DFT results

| compound | space group | case | functional | remark | change in the work of rigid separation from the pure host value, per zinc atom [eV] | ideal cleavage strength (rigid separation, estimated at the opening where the r2SCAN stress peaks) [GPa] | relative change in cohesive strength vs. the pure crystal (estimated at the r2SCAN peak-stress separation) [%] |
|---|---|---|---|---|---|---|---|
| Ir | Fm-3m | cleavage through a sheet of Zn on Ir sites in the (111) plane, 3.91 Zn per nm² or 1 per 4 primitive cells of the plane, neutral cell, cut between atomic planes 2.22 Å apart | PBEsol on rescaled r2SCAN geometries | not checked against measurements | -0.25 | 41.8 | -6.6 |